Simulation summary

Q: What does r2SCAN+rVV10 give for orthorhombic silver fluoride (AgF2) [#64]?
A: The avg. Bader charge (Ag) is 1.29 e and the avg. Bader charge (F) is -0.64 e.

Q: What does r2SCAN meta-GGA give for LiMgPdSn-type VFeCoAl?
A: The formation energy per atom is -0.3 eV per atom.

Task: estimate the r2SCAN + spin-orbit coupling result for triclinic As2 F14 K4 Sn1 [#2].
Answer: VB spin splitting 0.00 meV, valence-band linear Rashba/Dresselhaus spin-splitting coefficient 0.00 eV Å, SOC-induced conduction-band spin splitting 0.00 meV and conduction-band spin-splitting coefficient α 0.00 eV Å

Task: estimate the r2SCAN meta-GGA result for orthorhombic Ag1 Al2 Cl5 O1 [#61].
Answer: mean Bader atomic volume of silver 22.2 Å^3, mean Bader atomic volume of aluminum 4.2 Å^3, mean Bader atomic volume of oxygen 18.4 Å^3 and mean Bader atomic volume of chlorine 34.6 Å^3

Q: What does r2SCAN+rVV10 shifted to the HSE06 gap give for hexagonal francium osmium oxide (Fr2OsO3) [#194]?
A: The static refractive index n(0) is 1.81, the optical permittivity ε_opt is 3.26, the n at 589 nm is 1.85, the Δn (long-wavelength limit) is 0.051, the birefringence at 589 nm is 0.045 and the Abbe coefficient is 22.

Q: What does r2SCAN+U give for La4NiFe3O12 [P-1]?
A: The m(Ni) is 1.52 μB.

Task: estimate the r2SCAN meta-GGA result for orthorhombic intermetallic Mg2Ag5Sn2 [#38].
Answer: cell volume per atom 20 Å³ per atom

Task: estimate the r2SCAN meta-GGA result for tetragonal intermetallic MoFePt6 [#123].
Answer: number of electrons in occupied 4d states per Mo atom 5.1, occupied Mo 4d band center relative to the Fermi level -3.52 eV, number of electrons in occupied 3d states per Fe atom 6.4, occupied Fe 3d band center relative to the Fermi level -4.09 eV, number of electrons in occupied 5d states per Pt atom 8.9 and occupied Pt 5d band center relative to the Fermi level -3.96 eV

Q: What does r2SCAN meta-GGA give for hexagonal intermetallic HfZr5Ga3 [#193]?
A: The DOS at EF is 0.90 per eV per atom.

Task: estimate the r2SCAN meta-GGA result for monoclinic intermetallic Mg8Ni2Ir [#12].
Answer: interband part of Im ε(ω) at a photon energy of 3 eV 12 and interband part of Im ε(ω) at a photon energy of 5 eV 4.2

Q: What does r2SCAN meta-GGA give for rhombohedral barium gadolinium tungsten oxide (Ba6Gd2W3O18) [#166]?
A: The electron DOS mass mde is 5.3 m_0, the effective density of states in the conduction band at 300 K is 3e+20 per cm³, the ΔE to next CB (same spin) is 0.05 eV, the absolute energy difference between the majority- and minority-spin conduction band edges is 0.02 eV, the hole effective mass mp* is 3.2 m_0 and the hole DOS effective mass is 3.4 m_0.

Q: What does r2SCAN+U give for orthorhombic calcium lanthanum iron oxide (CaLaFe2O6) [#31]?
A: The number of electrons in occupied 2p states per O atom is 5.0 and the occupied O 2p band center relative to the Fermi level is -3.10 eV.

Task: estimate the r2SCAN+U+rVV10 result for monoclinic plutonium vanadium chloride (PuVCl5) [#11].
Answer: computed bandgap energy 0.6 eV

Q: What does r2SCAN meta-GGA give for monoclinic intermetallic Pd5Pt5Cu2 [#12]?
A: The free-carrier plasma frequency is 4.58 eV, the vF,rms is 3.13 ×10⁵ m/s, the λ × ρ0 is 9.15 ×10⁻¹⁶ Ω m², the lowest plasma frequency ωp is 4.01 eV, the largest principal plasma frequency is 4.94 eV and the resistivity × MFP along the best axis is 7.85 ×10⁻¹⁶ Ω m².

Task: estimate the r2SCAN+rVV10 result for triclinic Am2(C2O4)3·6H2O [#2].
Answer: number of electrons in occupied 2p states per C atom 1.5, centroid of the occupied C 2p PDOS (E_VBM = 0) -7.03 eV, number of electrons in occupied 2p states per O atom 4.7 and centroid of the occupied O 2p PDOS (E_VBM = 0) -5.04 eV

Task: estimate the r2SCAN meta-GGA result for orthorhombic scandium manganese silicide (Sc2MnSi) [#38].
Answer: mean imaginary dielectric constant ε₂ due to interband transitions at wavelengths of 800 to 2500 nm 24